Crystal	Space group	Case	Theory	Remark	Result
Nb₅S₂	P1̄	Va_Nb (q = 0) center (13-fold site), 28-atom supercell	r²SCAN	-	largest shift of a host atom 0.340 Å
La3AuZn2	P4/mmm	(110) surface, 7.9 Å film	r²SCAN	-	work function 3.1 eV
TiSrF₆(112̄0) slab	R3̄m	thickness t = 3.6 Å	PBEsol	-	surface energy 0.2 J/m2
Pt₈Ca₃Sr	Cm	Ba_Ca center (next to 1 Ca, 12 Pt and 3 Sr), sublattice concentration 1/9	optB88-vdW	-	density of states within about 0.4 eV of the Fermi level 0.557 states/eV per atom
Pd₂Co	I4/mmm	-	PBEsol	-	longitudinal speed of sound in a polycrystal 5.407 km/s; transverse speed of sound in a polycrystal 2.840 km/s; elastic Debye temperature 398.6 K
GaFeCr₂N	P4/mmm	Fe_Ga (q = 0) center, 30-atom supercell	PBEsol	doubtful	density of states within about 0.4 eV of the Fermi level 0.911 states/eV per atom; spin polarisation near the Fermi level -10.66 %; net spin moment of the cell 6.116 μB; largest spin moment on one atom 1.910 μB
CaBa	R3̄m	-	HSE06	-	density of states within about 0.4 eV of the Fermi level 1.194 states/eV per atom
InAu₆Ag₂Sb	C2	-	optB86b-vdW	doubtful: it includes the strain energy of another functional's geometry	formation energy 0.0 eV/atom